Calculated properties

| crystal | case | method | remark | result |
|---|---|---|---|---|
| aqueous cleavage of the Si-O bond of Si(CH3)-O at a corner of the cage Si4O6, whose other corners bear H (a cluster model of a low-k organosilicate) by water | in neat water with 3 additional explicit waters, direct route without adduct formation | r2SCAN-D4/SMD//B3LYP-D4 | this method missed its lab check | Gibbs free energy barrier at 25 °C (largest rise from the reactants or any preceding minimum) 70.0 kJ mol⁻¹; base-10 logarithm of the per-bond Eyring rate (s⁻¹) in neat water at 25 °C 0.5 |
| breaking of the Si-O bond in a cluster model of SiO2, Si(OH)2F-OSi(OH)3, by H3PO4 with H3O⁺ participation in the aqueous phase | 3 additional explicit water molecules, 1 M preassociated etchant, associative pathway | PBE0-D3(BJ)/SMD//B3LYP-D4 | this method missed its lab check | Gibbs free energy barrier at 25 °C (largest rise from the reactants or any preceding minimum) 57.9 kJ mol⁻¹; log10 of the per-bond transition state theory rate in s⁻¹ at 25 °C with 1 M preformed etchant complex 2.7 |
| Si-O bond breaking by NH3(aq) in SiO2 modeled as a Si(OH)3-OSiH3 cluster | 3 extra explicit H2O, [etchant] = 1 M, associative pathway | LC-ωPBE-D3(BJ)/SMD//B3LYP-D4 | this method missed its lab check | Gibbs free energy barrier at 25 °C (largest rise from the reactants or any preceding minimum) 115.3 kJ mol⁻¹; log10 of the pseudo-first-order Eyring rate constant per bond in s⁻¹ at 25 °C and 1 mol/L etchant -7.4 |
| H2SO4-promoted aqueous-phase hydrolysis of the Si-O linkage in the Si(OH)2F-OSiH3 cluster representing SiO2 | 3 additional explicit water molecules, 1 M preassociated etchant, associative pathway | PBE0-D3(BJ)/SMD//B3LYP-D4 | this method missed its lab check | Gibbs free energy barrier at 25 °C (largest rise from the reactants or any preceding minimum) 66.5 kJ mol⁻¹; log10 of the per-bond transition state theory rate in s⁻¹ at 25 °C with 1 M preformed etchant complex 1.1 |
| aqueous cleavage of the Si-O bond of SiF-O at a corner of the cage Si4O6, whose other corners bear H (a cluster model of SiO2) by HF2⁻ | 1 M etchant plus 3 more explicit water molecules, associative channel, second alternative to the lowest channel identified | LC-ωPBE-D3(BJ)/SMD//B3LYP-D4 | this method missed its lab check | Gibbs free energy barrier at 25 °C (largest rise from the reactants or any preceding minimum) 39.0 kJ mol⁻¹ |
| aqueous cleavage of the Si-O bond of SiF3-OAs(OH)2 (a cluster model of arsenic-doped oxide) by water | +3 explicit H2O, pure H2O, associative | PBE0-D3(BJ)/SMD//B3LYP-D4 | this method missed its lab check | Gibbs free energy barrier at 25 °C (largest rise from the reactants or any preceding minimum) 25.9 kJ mol⁻¹; base-10 logarithm of the per-bond Eyring rate (s⁻¹) in neat water at 25 °C 8.3 |
| the aqueous cleavage of the Si-C bond of SiF3-CH3 (a cluster model of a low-k organosilicate) by HF | 3 further explicit waters, etchant at 1 mol/L, associative path | LC-ωPBE-D3(BJ)/SMD//B3LYP-D4 | this method missed its lab check | Gibbs free energy barrier at 25 °C (largest rise from the reactants or any preceding minimum) 141.8 kJ mol⁻¹; log10 of the pseudo-first-order Eyring rate constant per bond in s⁻¹ at 25 °C and 1 mol/L etchant -12.0 |
| HF-promoted hydrolytic cleavage of the B–F bond in the [B(OH)3-F]⁻ anion in water | 3 additional explicit water molecules, 1 M etchant, dissociative pathway | ωB97M-V/C-PCM//B3LYP-D4 | this method missed its lab check | Gibbs free energy barrier at 25 °C (largest rise from the reactants or any preceding minimum) 35.1 kJ mol⁻¹; log10 of the pseudo-first-order Eyring rate constant per bond in s⁻¹ at 25 °C and 1 mol/L etchant 6.7 |
| reaction SiF3-OSi(CH3)3 + HF2⁻ (aqueous Si–O cleavage, cluster model for silylated oxides or low-k films) | 3 extra explicit H2O, [etchant] = 1 M, associative pathway | LC-ωPBE-D3(BJ)/SMD//B3LYP-D4 | this method missed its lab check; rough, as its top isn't a saddle | Gibbs free energy barrier at 25 °C (largest rise from the reactants or any preceding minimum) 34.7 kJ mol⁻¹; log10 of the pseudo-first-order Eyring rate constant per bond in s⁻¹ at 25 °C and 1 mol/L etchant 6.7 |
| the aqueous cleavage of the Si-O bond of SiF3-OSiH3 (a cluster model of SiO2) by HO2⁻ (keeping its O-O bond) | 3 further explicit waters, etchant at 1 mol/L, an alternative to the lowest path found, associative path | LC-ωPBE-D3(BJ)/SMD//B3LYP-D4 | this method missed its lab check; rough, as a constrained structure stands in for a saddle | Gibbs free energy barrier at 25 °C (largest rise from the reactants or any preceding minimum) 59.6 kJ mol⁻¹ |
| the aqueous cleavage of the Si-O bond of Si(OH)3-OSi(OH)3 (a cluster model of SiO2) by F⁻ with NH4⁺ | 3 further explicit waters, etchant at 1 mol/L, its parts already together, associative path | ωB97M-V/C-PCM//B3LYP-D4 | this method missed its lab check | Gibbs free energy barrier at 25 °C (largest rise from the reactants or any preceding minimum) 49.9 kJ mol⁻¹; log10 of the per-bond transition state theory rate in s⁻¹ at 25 °C with 1 M preformed etchant complex 4.1 |
| reaction Si(SiH3)2(OH)-SiH3 + H2O (Si-Si cleavage, aqueous, Si cluster model) | +6 explicit H2O, pure H2O, associative | ωB97M-V/C-PCM//B3LYP-D4 | this method missed its lab check | Gibbs free energy barrier at 25 °C (largest rise from the reactants or any preceding minimum) 102.9 kJ mol⁻¹; base-10 logarithm of the per-bond Eyring rate (s⁻¹) in neat water at 25 °C -5.2 |
| Si–N bond-breaking reaction between HF and SiF3-NHSiH3 (silicon nitride in the cluster approximation) under aqueous conditions | 3 extra explicit H2O, [etchant] = 1 M, associative pathway | r2SCAN-D4/SMD//B3LYP-D4 | this method missed its lab check; ωB97M-V's Si-N barriers are far below those from measured etch rates | Gibbs free energy barrier at 25 °C (largest rise from the reactants or any preceding minimum) 40.6 kJ mol⁻¹; log10 of the pseudo-first-order Eyring rate constant per bond in s⁻¹ at 25 °C and 1 mol/L etchant 5.7 |
| the aqueous cleavage of the Si-O bond of Si(OH)3-OZr(OH)3 (a cluster model of a silicate of Zr) by HF | 3 further explicit waters, etchant at 1 mol/L, an alternative to the lowest path found, associative path | ωB97M-V/C-PCM//B3LYP-D4 | this method missed its lab check; the metal has fewer neighbors than in many solids, so may react far more easily than its film; the metal may hold too few waters; forms with a further bridge, which can be much lower, were left out | Gibbs free energy barrier at 25 °C (largest rise from the reactants or any preceding minimum) 61.3 kJ mol⁻¹ |
| Zr(OH)3-OSi(OH)3 + HF2⁻ reaction in water (Zr–O bond breaking, Zr silicate cluster model) | 3 extra explicit H2O, [etchant] = 1 M, incoming ligand coordinates to the metal first | PBE0-D3(BJ)/SMD//B3LYP-D4 | this method missed its lab check; the metal has fewer neighbors than in many solids, so may react far more easily than its film; the metal may hold too few waters; ωB97M-V's barriers on metals are below measured ones; forms with a further bridge, which can be much lower, were left out | Gibbs free energy barrier at 25 °C (largest rise from the reactants or any preceding minimum) 47.0 kJ mol⁻¹; log10 of the pseudo-first-order Eyring rate constant per bond in s⁻¹ at 25 °C and 1 mol/L etchant 4.6 |
| aqueous cleavage of the Si-Si bond of SiF-Si across the dimer of a nine-atom cage cut from Si(100) and capped with H (a cluster model of silicon) by F⁻ | with 3 extra explicit water molecules and 1 M etchant, via an associative route other than the lowest route identified | LC-ωPBE-D3(BJ)/SMD//B3LYP-D4 | this method missed its lab check; rough, as a constrained structure stands in for a saddle | Gibbs free energy barrier at 25 °C (largest rise from the reactants or any preceding minimum) 62.5 kJ mol⁻¹ |
| aqueous oxidation of the Si-Si bond of SiH-Si at a corner of a ten-atom cage cut from silicon and capped with H, as on a (111) face (a cluster model of silicon) by HO2⁻ | 3 additional explicit water molecules, 1 M etchant, stepwise oxidation | ωB97M-V/C-PCM//B3LYP-D4 | this method missed its lab check | Gibbs free energy barrier at 25 °C (largest rise from the reactants or any preceding minimum) 40.8 kJ mol⁻¹; log10 of the pseudo-first-order Eyring rate constant per bond in s⁻¹ at 25 °C and 1 mol/L etchant 5.6 |
| Si-N bond-breaking reaction in wet etching of silicon nitride by aqueous HF plus H3O⁺ (cluster model Si(NHSiH3)2F-NHSiH3) | 3 additional explicit water molecules, 1 M preassociated etchant, associative pathway | r2SCAN-D4/SMD//B3LYP-D4 | this method missed its lab check; ωB97M-V's Si-N barriers are far below those from measured etch rates | Gibbs free energy barrier at 25 °C (largest rise from the reactants or any preceding minimum) 35.6 kJ mol⁻¹; log10 of the per-bond transition state theory rate in s⁻¹ at 25 °C with 1 M preformed etchant complex 6.6 |
| Si-Si bond oxidation by H2SO5 in water (silicon cluster model Si(SiH3)2(OH)-SiH3) | microsolvated by 3 additional waters, 1 M etchant with its components preassociated, oxidation via a stepwise route | ωB97M-V/SMD//B3LYP-D4 | this method missed its lab check | Gibbs free energy barrier at 25 °C (largest rise from the reactants or any preceding minimum) 92.2 kJ mol⁻¹; log10 of the per-bond transition state theory rate in s⁻¹ at 25 °C with 1 M preformed etchant complex -3.4 |
| H3O⁺-assisted hydrolysis of SiF3–CH3 (a cluster mimicking low-k organosilica) at the Si–C bond in water | 4 extra explicit H2O, [etchant] = 1 M, associative pathway | PBE0-D3(BJ)/SMD//B3LYP-D4 | this method missed its lab check; probably too high, as the hydronium must stay beside the bond | Gibbs free energy barrier at 25 °C (largest rise from the reactants or any preceding minimum) 164.9 kJ mol⁻¹; log10 of the pseudo-first-order Eyring rate constant per bond in s⁻¹ at 25 °C and 1 mol/L etchant -16.1 |
| the aqueous cleavage of the Si-O bond of Si(OH)3-OSO2OH (a cluster model of SiO2 in sulfuric acid) by H3PO4 | 3 further explicit waters, etchant at 1 mol/L, an alternative to the lowest path found, associative path | ωB97M-V/C-PCM//B3LYP-D4 | this method missed its lab check | Gibbs free energy barrier at 25 °C (largest rise from the reactants or any preceding minimum) 41.5 kJ mol⁻¹ |
| the aqueous cleavage of the Si-N bond of Si(NH2)3-NHSiH3 (a cluster model of silicon nitride) by water (helped by H2PO4⁻) | 3 further explicit waters, etchant at 1 mol/L, associative path | ωB97M-V/C-PCM//B3LYP-D4 | this method missed its lab check; another path, with a much lower barrier, may be taken instead; ωB97M-V's Si-N barriers are far below those from measured etch rates | Gibbs free energy barrier at 25 °C (largest rise from the reactants or any preceding minimum) 55.9 kJ mol⁻¹; log10 of the pseudo-first-order Eyring rate constant per bond in s⁻¹ at 25 °C and 1 mol/L etchant 3.0 |
| F⁻-assisted hydrolysis of the Si–N bond in the silicon nitride cluster model Si(OH)3-NHSiH3 in aqueous solution | explicit solvation by 3 extra waters, 1 molar etchant, direct channel, not via an adduct | LC-ωPBE-D3(BJ)/SMD//B3LYP-D4 | this method missed its lab check; ωB97M-V's Si-N barriers are far below those from measured etch rates | Gibbs free energy barrier at 25 °C (largest rise from the reactants or any preceding minimum) 79.3 kJ mol⁻¹; log10 of the pseudo-first-order Eyring rate constant per bond in s⁻¹ at 25 °C and 1 mol/L etchant -1.1 |
| aqueous cleavage of the Si-N bond of Si(OSi(OH)3)(OH)2-NHSiH3 (a cluster model of nitride with silica on it) by F⁻ | 3 extra explicit H2O, [etchant] = 1 M, associative pathway | ωB97M-V/C-PCM//B3LYP-D4 | this method missed its lab check; ωB97M-V's Si-N barriers are far below those from measured etch rates | Gibbs free energy barrier at 25 °C (largest rise from the reactants or any preceding minimum) 59.9 kJ mol⁻¹; log10 of the pseudo-first-order Eyring rate constant per bond in s⁻¹ at 25 °C and 1 mol/L etchant 2.3 |